Calculations on CaMgTa2N4 [I-4m2] (-2.25% biaxial strain in the (001) plane, other dimensions held) with PET-OMat-S (machine-learned potential) yield an energy relative to the unstrained cell of 23.38 meV/atom and a mean in-plane stress, positive in tension of -15.93 GPa. Calculations on Cd2Mg2Se3Te [#8] (+1.2% biaxial strain in the (001) plane) with PBE+D3(BJ) yield an energy relative to the unstrained cell of 1.238 meV/atom and a mean in-plane stress, positive in tension of 0.588 GPa. Calculations on AlB3P4 [#215] (+1% uniaxial strain along [111]) with GFN1-xTB (tight binding) yield an energy relative to the unstrained cell of 0.940 meV/atom and a uniaxial stress, positive in tension of 2.100 GPa. With SevenNet-0+D3(BJ) (machine-learned potential), we obtain for BaClSb [#9] (+1.5% uniaxial strain along [010], other dimensions held) (remark: doubtful: it relaxed to a cell whose proportions differ from the given one's by over 8%) an energy relative to the unstrained cell of 0.787 meV/atom and a uniaxial stress, positive in tension of 0.475 GPa.